Computed values

CsP2S7V (C2, #5), neutral sulfur monovacancy (v_S) (site 4 of 4), 33-atom cell, from the pure elements by SOGGA11 (remark: doubtful: it includes the strain energy of another functional's geometry) → formation enthalpy 0.6 eV
Hf5CN4 (I4/mmm), neutral Hf vacancy (next to 1 C and 5 N), 50-atom cell, from the pure elements by r²SCAN (remark: doubtful) → formation enthalpy 2.4 eV
As2GaIn2P (P1, #1), neutral gallium-on-indium antisite (Ga_In) (site 2 of 3), 36-atom cell, from the pure elements by r²SCAN+D3(BJ)+SOC (remark: doubtful: it includes the strain energy of another functional's geometry) → formation enthalpy 0.0 eV
Al6AsSb5 (Cm, #8), neutral arsenic-on-aluminum antisite (As_Al) (site 5 of 6), 48-atom cell, from the pure elements by HSE06 → formation enthalpy 1.8 eV